Calculated properties

We ran SevenNet-l3i5 (machine-learned potential) on rhombohedral ZnAl2SnO6 (No. 146) (R3 order with 77% unlike pairs) and found that its volume is 10.2 Å³ per atom.

We ran PET-MAD-S 1.6+D3(BJ) (machine-learned potential) on tetragonal NOClF4 (No. 108) (at 2 GPa) and found that its volume is 12.8 Å³ per atom.

We ran HSE12 on monoclinic Sc4Mn2Fe2Si3Ge (No. 6) (-3% biaxial strain in the (010) plane) and found that its magnetic moment is 1.11 μB per atom.

We ran DFT (r2SCAN) on tetragonal Hf3Nb3Ru4Ir2 (No. 123) and found that its calculated band gap is 0.00 eV.

When orthorhombic CaTi2O4 (No. 63) is calculated with DFT (r2SCAN), the density of states within about 0.4 eV of the Fermi level is 0.425 states/eV per atom.

We ran DFT (PBEsol) on orthorhombic AgCuHgGeS4 (No. 40) and found that its formation energy is -0.20 eV per atom.

We ran MACE-MPA-0 (machine-learned potential) on Ca2Ta2O7 (Fd-3m) and found that its formation energy is -3.21 eV per atom.

When RuCoNi2Si8 (R-3m) (at 6 GPa) is calculated with HISS, the density of states within about 0.4 eV of the Fermi level is 0.184 states/eV per atom.

When tetragonal NaAlSiS4 (No. 82) (on the lattice of AgAlSiS4) is calculated with PBEsol+D3(BJ), the electron effective mass is 0.72 electron masses.

When trigonal Ce2GeCl2 (No. 164) (at 2 GPa) is calculated with MS1, the calculated band gap is 0.00 eV.

We ran vdW-DF-cx on tetragonal Ni5Li2Sn (No. 139) (remark: doubtful: it includes the strain energy of another functional's geometry) and found that its formation energy is 0.05 eV per atom.

We ran HSE06+D3(BJ) on monoclinic As2SSe2 (No. 12) (at 2 GPa) and found that its calculated smallest direct gap is 1.167 eV, its hole mass (harmonic mean over directions) is 0.394 m_e and its median energy of the optical transitions is 3.224 eV.

We ran DFT (r2SCAN) on trigonal MgTiCl6 (No. 147) and found that its volume is 24.4 Å³ per atom.

When tetragonal Mg3Sn2ZnO6 (No. 99) (at 1.5 GPa) is calculated with rev-vdW-DF2, the calculated band gap is 1.45 eV.

We ran DFT (r2SCAN) on In2Ga2NSb3 (R-3m) and found that its density is 7.158 g/cm³, its mean distance to the nearest neighbour is 2.681 Å, its lattice constant a is 3.792 Å, its lattice constant c is 41.83 Å and its mean distance from the N site to its 6 nearest neighbours is 2.506 Å.

We ran r2SCAN+D3(BJ) on C5N4 (R3c) (+1% biaxial strain in the (11-20) plane) (remark: doubtful) and found that its electron effective mass is 2.23 electron masses.

We ran hybrid DFT (HSE06) on trigonal Au2Pt7 (No. 162) and found that its volume is 15.6 Å³ per atom.

We ran LDA+U on rhombohedral LiLa2FeO6 (No. 148) (-1.5% uniaxial strain along [0001]) (remark: not the ground state) and found that its hole mass (harmonic mean over directions) is 1.225 m_e, its largest spin moment on one atom is 2.514 μB, its energy relative to the unstrained cell is 1.750 meV/atom and its uniaxial stress, positive in tension is -3.531 GPa.

When tetragonal Ba2ScFeO6 (No. 123) (P4/mmm order with 67% unlike pairs) is calculated with DFT (PBEsol), the magnetic moment is 0.33 μB per atom.

We ran MACE-MPA-0 (machine-learned potential) on Fe2Ni9Pb (P4/mmm) (remark: without LO-TO splitting) and found that its highest zone-center phonon is 256 cm⁻¹.

When rhombohedral InGa4N2As3 (No. 160) (+2.4% uniaxial strain along [11-20], other dimensions held) is calculated with PET-MAD-S 1.6 (machine-learned potential), the energy relative to the unstrained cell is 3.759 meV/atom and the uniaxial stress, positive in tension is 2.582 GPa.

When MgHf3Pt2 (P4/mmm) is calculated with DFT (PBEsol), the elastic constant C33 is 163.9 GPa, the elastic constant C44 is 49.92 GPa, the Poisson's ratio (Hill average) is 0.360, the longitudinal speed of sound in a polycrystal is 3.716 km/s, the transverse speed of sound in a polycrystal is 1.738 km/s and the elastic Debye temperature is 220.7 K.

We ran PBEsol+SOC on tetragonal MnAl3 (No. 136) and found that its calculated band gap is 0.00 eV. When MnAl3 (phase not stated) is measured, the band gap is 0 eV (metallic, no gap).

When monoclinic ordered Hf0.5Ti0.5Au (No. 12) (+3.6% uniaxial strain along [100]) is calculated with DFT (r2SCAN), the density of states within about 0.2 eV of the Fermi level is 0.475 states/eV per atom, the spin polarisation near the Fermi level is 18.93 %, the largest spin moment on one atom is 1.238 μB, the energy relative to the unstrained cell is 12.60 meV/atom and the uniaxial stress, positive in tension is 6.226 GPa.

We ran DFT (r2SCAN) on hexagonal SrNiO3 (No. 186) (-1.5% biaxial strain in the (11-20) plane) and found that its volume is 11.7 Å³ per atom.

When hexagonal WMo2Ru3 (No. 187) is calculated with WC, the density of states within about 0.2 eV of the Fermi level is 0.894 states/eV per atom.

When tetragonal Ga2Mg5Bi (No. 139) (+1.6% biaxial strain in the (001) plane) is calculated with hybrid DFT (HSE06), the calculated band gap is 0.00 eV.

We ran DFT (LDA) on fcc Rh and found that its calculated band gap is 0.00 eV. Measurements on Rh (Fm-3m) find a band gap of 0 eV (a metal, no gap).

When Pd5CuCd4 (P4/mmm) (+1.5% uniaxial strain along [110]) is calculated with PET-OMAD-S (machine-learned potential), the energy relative to the unstrained cell is 1.061 meV/atom and the uniaxial stress, positive in tension is 1.409 GPa.

We ran DFT (PBEsol) on orthorhombic SnGe2SiO8 (No. 65) (+0.8% uniaxial strain along [010]) and found that its hole mass (harmonic mean over directions) is 1.400 m_e, its energy relative to the unstrained cell is 0.672 meV/atom and its uniaxial stress, positive in tension is 3.261 GPa.

We ran hybrid DFT (HSE06) on MgNi2O3 (Cmmm) (remark: doubtful: the run may have ended in a false, metastable or unconverged electronic or spin state) and found that its magnetic moment is 0.00 μB per atom.

We ran PET-OMat-S (machine-learned potential) on Hf8NiCo3 (P4/mmm) (remark: without LO-TO splitting) and found that its highest zone-center phonon is 162 cm⁻¹.